| formula | symmetry | case | functional | remark | result |
|---|---|---|---|---|---|
| 2H-silicon carbide | P6₃mc, no. 186 | (101̄0) surface, 5.3 Å layer with hydrogen surface passivation | HSE06@PBE | - | ionization energy 5.68 eV |
| AuCuCd₂Pb₂ | F222, no. 22 | (110) surface, 9.5 Å thick film | DFT-PBE | doubtful | density of states within about 0.2 eV of the Fermi level 0.492 states/eV per atom |
| ordered W₀.₅Mo₀.₅Si₂ | Fddd, no. 70 | Pb_Mo, on 1 of 4 sublattice sites | WC | - | density of states within about 0.4 eV of the Fermi level 0.336 states/eV per atom |
| In₂AlPAs₂ | Imm2, no. 44 | (010) surface, 6.2 Å thick film | SCAN | - | ionization energy 5.22 eV |
| NaSi2N3 | Cmc21 | (110) surface, 14.3 Å film | DFT-PBEsol | - | calculated smallest direct gap 3.343 eV |
| ZrVAl₆ | P4/mmm, no. 123 | neutral Al_V, supercell size: 32 atoms | DFT-PBE | - | density of states within about 0.4 eV of the Fermi level 0.490 states/eV per atom; spin polarisation near the Fermi level 16.57 %; net spin moment of the cell 3.975 μB; largest spin moment on one atom 1.472 μB |
| InGa₂AlO₆ | R3, no. 146 | neutral V_Al, supercell size: 40 atoms | DFT-PBE | - | net spin moment of the cell 3 μB; largest spin moment on one atom 0.271 μB |
| Sc₄Co₇Ge₆ | Im3̄m, no. 229 | neutral Sc_Co (6-fold site), 34-atom cell, chemical potentials of the pure elements | DFT (LDA) | - | formation energy 1.76 eV |
| In₂Ga₃PAs₄ | Cm, no. 8 | - | DFT-PBE | - | calculated gap between filled and empty levels 0.045 eV |
| silver indium telluride | I4̄2d, no. 122 | (110) surface, 9.0 Å thick film | AM05 | - | ionization energy 5.00 eV |
| K2AuBi | Cmcm | - | DFT (LDA) | - | formation energy -0.42 eV per atom |
| 4H-lead iodide | - | isolated sheet, 1L nanosheet | DFT (LDA) | - | ionization energy 6.29 eV |
| TiIrO₄ | Cmmm, no. 65 | (100) surface, 9.6 Å thick film | DFT (LDA) | doubtful: it includes the strain energy of another functional's geometry | surface energy 1.80 J/m² |
| Na2Te | Pnma | (010) surface, 9.6 Å film | PBE0@PBE | - | ionization energy 5.12 eV |
| Pb3CdS4 | R-3m | (11-20) surface, 8.3 Å film | DFT-PBE | - | mean distance to the nearest neighbour 2.677 Å; distance between the film's outermost nuclei 6.694 Å; shortest distance between two atoms 2.535 Å |
| ordered Ga₀.₂Al₀.₈As | Imm2, no. 44 | neutral As_Al (site 2 of 2), supercell size: 30 atoms | HSE06@PBE | - | calculated widest gap near the Fermi level 0.924 eV; calculated gap between filled and empty levels 0.924 eV |
| ordered Zr₀.₅Ti₀.₅Si | Pmn2₁, no. 31 | - | WC | - | density of states within about 0.2 eV of the Fermi level 0.293 states/eV per atom |
| ordered W₀.₄Mo₀.₆ | C2/m, no. 12 | (100) surface, 3.5 Å thick film | DFT-PBEsol | - | mean distance to the nearest neighbour 2.466 Å; distance between the film's outermost nuclei 2.128 Å; shortest distance between two atoms 2.413 Å |
| beta-silicon nitride | P6₃/m, no. 176 | neutral V_Si, supercell size: 28 atoms | DFT-PBE | - | net spin moment of the cell 3.986 μB |
| YSc₃AlGaN₆ | C2, no. 5 | - | PBE0 | - | calculated band gap 2.84 eV |
| sodium iron arsenide | - | thin film exposing the (100) face, approximately 8 Å thick, indexed in the ordered unit cell, with Sn on the outermost As sites | DFT (r2SCAN) | - | calculated band gap 0.00 eV |
| TiMnSi2 | Pmn21 | - | PET-OMat-S (machine-learned potential) | - | shear modulus (Hill average) 80.95 GPa; Young's modulus (Hill average) 205.4 GPa |
| HfSeTe | P3m1 | sheet, 1 layer | PBE+D3(BJ) | - | formation energy -0.95 eV per atom |
| ordered Ta₀.₅Nb₀.₅C | P4/mmm, no. 123 | (110) surface, 4.5 Å thick film | DFT-PBE | - | work function 3.33 eV |
| NbW₄ | I4/mmm, no. 139 | - | PET-OMAD-S (machine-learned potential) | - | bulk modulus 261 GPa |
| copper(I) iodide | P3m1, no. 156 | isolated sheet, 2 layers thick | r2SCAN+D3(BJ) | - | electron effective mass 0.33 electron masses |
| A15 Nb₃Pt | Pm3̄n, no. 223 | - | DFT-PBEsol | - | density of states within about 0.4 eV of the Fermi level 1.090 states/eV per atom |
| Al₃P₂As | P3m1, no. 156 | - | MACE-MPA-0 (machine-learned potential) | - | formation energy -0.58 eV per atom |
| Cr2CoNiSb2 | R3m | - | DFT-PBEsol | - | lattice constant a 4.071 Å; lattice constant c 19.99 Å |
| Na₂ClF | P4/mmm, no. 123 | - | optB88-vdW | - | volume 18.2 Å³ per atom |
| ordered AlSb₀.₂₅As₀.₇₅ | P4̄3m, no. 215 | - | PET-MAD-S 1.6 (machine-learned potential) | - | shear modulus (Hill average) 36.66 GPa; Young's modulus (Hill average) 91.76 GPa; highest zone-centre vibration of the computed cell 379.7 cm⁻¹; energy of mixing from AlSb and AlAs in the F-43m structure 31.42 meV/atom |
| K4ZnP2 | R-3m | (11-20) surface, 11.3 Å film | hybrid DFT (HSE06) | - | calculated band gap 1.10 eV |